Simulation summary

compound & symmetry & theory & static dielectric constant & measured \\
\hline
wurtzite ZnS & P63mc & BLYP & 9.9 & ZnS (cubic, F-43m): static permittivity 8.32 \\
inverse spinel magnesium ferrite & #74 & r2SCAN+U, with HSE06's ε∞ & 13.4 & MgFe2O4 (Fd-3m): static permittivity 8.53 (ceramic, at 6.6 cm wavelength, sintered 1200 C, slowly cooled) \\